With r²SCAN, we obtain for CsCrO2 (Fd-3m) a mass density of 4.636 g cm⁻³, an average distance from each atom to its closest neighbor of 2.270 angstrom, a lattice parameter a of 8.534 angstrom and an average Cr-site bond length (4 nearest neighbors) of 1.848 angstrom.
With HSE06+D3(BJ), we obtain for triclinic C<sub>2</sub>H<sub>6</sub>N<sub>10</sub>S<sub>2</sub> (#2) (1.5 GPa) a computed bandgap of 3.34 eV.